Calculated properties

| formula | space group | theory | remark | energy of mixing from LaN and YN in the Fm-3m structure [meV/atom] |
|---|---|---|---|---|
| cubic lanthanum yttrium nitride (La3YN4) | #221 | DFT (PBE) | doubtful: the cell and its end members may not have kept one structure | 57.67 |
| cubic lanthanum yttrium nitride (LaY3N4) | #221 | DFT (LDA) | doubtful: it includes the strain energy of another functional's geometry | 76.22 |